Simulation summary

| compound | symmetry | method | result |
|---|---|---|---|
| W2AlC | P6_3/mmc | PET-MAD-S 1.6 (machine-learned potential) | B_0 185 GPa |
| LiAg2PCl6 | R3 | r2SCAN | mean atomic volume 32.7 A^3/atom |